Simulation summary

## Ga2SeSTe (Cc)
HSE06 results
energy of mixing from Ga2Se2Te and Ga2S2Te in the I41md structure: 0.501 meV/atom